Computed values

crystal	space group	case	method	remark	result
PdAu	C2/m	Zn_Au center, 1 in 18	vdW-DF-C09	-	density of states within about 0.4 eV of the Fermi level 0.840 states/eV per atom
Zr5SeS3	Cm	-	SOGGA11	-	density of states within about 0.4 eV of the Fermi level 0.656 states/eV per atom
Ti2CrSi2	P4/mbm	-	DFT (PBEsol)	-	density of states within about 0.4 eV of the Fermi level 0.614 states/eV per atom; highest zone-centre vibration of the computed cell 498.2 cm⁻¹
TaW2	P21/m	-	N12	-	density of states within about 0.4 eV of the Fermi level 0.473 states/eV per atom
Sr2Pt4AlSi3	P-4m2	v_Pt (q = 0) center (site 3 of 3), 30-atom cell	r2SCAN meta-GGA	-	density of states within about 0.4 eV of the Fermi level 0.419 states/eV per atom
Sr5Pb3F	Fmmm	N_F center, 1 in 4	HSE06 hybrid DFT	-	density of states within about 0.4 eV of the Fermi level 0.521 states/eV per atom
HfRhNi2	P4/mmm	Co_Rh center, 1 in 8	r2SCAN meta-GGA	-	density of states within about 0.4 eV of the Fermi level 0.514 states/eV per atom; spin polarisation near the Fermi level -52.09 %; net spin moment of the cell 5.454 μB; largest spin moment on one atom 1.391 μB
ordered Hf0.75Ti0.25C	Pmmm	v_Ti (q = 0) center, 32-atom cell	r2SCAN meta-GGA	-	density of states within about 0.4 eV of the Fermi level 0.236 states/eV per atom
Mg2CdSc6In3	C2/m	-	BEEF-vdW	-	density of states within about 0.4 eV of the Fermi level 0.935 states/eV per atom
CaLaRh2	P4/mmm	-	MGGAC	-	density of states within about 0.4 eV of the Fermi level 0.414 states/eV per atom
Sr3Fe2GaO9	P-3m1	-	r2SCAN+rVV10	-	density of states within about 0.4 eV of the Fermi level 0.138 states/eV per atom; spin polarisation near the Fermi level 62.39 %; largest spin moment on one atom 2.958 μB
layered perovskite Sr2RuO4	I4/mmm	P substituting for Ru, 1 in 5	r2SCAN meta-GGA	doubtful: the average over energy may be far from the value at the Fermi level itself, and can even change the other way	density of states within about 0.4 eV of the Fermi level 0.361 states/eV per atom
Mn3Fe3Ge2	P-6m2	As_Ge center (site 1 of 2), 1 in 6	DFT (PBEsol)	-	density of states within about 0.4 eV of the Fermi level 0.995 states/eV per atom; spin polarisation near the Fermi level 3.17 %; largest spin moment on one atom 1.693 μB
ordered TaWSe3.5Te0.5	Pm	Nb_Ta center (next to 6 Se), 25% Nb	rVV10	-	density of states within about 0.4 eV of the Fermi level 0.515 states/eV per atom
MnAu3Al2	C2/m	-	BLYP	not the ground state	density of states within about 0.4 eV of the Fermi level 0.379 states/eV per atom; spin polarisation near the Fermi level -30.11 %; largest spin moment on one atom 3.837 μB
TiPtAu7	Imm2	-	DFT (PBEsol)	-	density of states within about 0.4 eV of the Fermi level 0.708 states/eV per atom; energy of mixing from TiPt8 and TiAu8 in the I4/mmm structure 18.51 meV/atom